Calculated properties

HSE06 on r2SCAN geometries run on InGaZnO4 (amorphous), Zn atom (bonded to 4 O; to 5 O without the defect; 3.78 Å from the defect) at an O vacancy holding two H (charge +2; as one H on metal and a hydroxyl; the missing O was bonded to 2 In, 1 Ga and 1 Zn; nearest metals In at 2.0 Å, Zn at 2.1 Å, Ga at 2.3 Å, In at 2.8 Å and Zn at 3.2 Å) (remark: such values missed their lab check; a learned potential made the glass) finished: zinc-67 quadrupolar coupling C_Q = -24.2 MHz